Calculated properties

At the r²SCAN level, a Ga atom (bonded to 4 O; 3.07 Å from the defect) at an O vacancy (charge 0; the missing O was bonded to 2 Ga and 1 Zn; nearest metals Ga at 1.4 Å, Ga at 1.5 Å, Zn at 2.1 Å, Zn at 3.1 Å and Ga at 3.1 Å) in amorphous Ga-Zn mixed oxide with a molar Ga-to-Zn ratio of 2:1 (remark: such values missed their lab check; a learned potential made the glass) shows a quadrupole coupling C_Q of ⁷¹Ga of -11.3 MHz and a field-gradient asymmetry η of 0.66.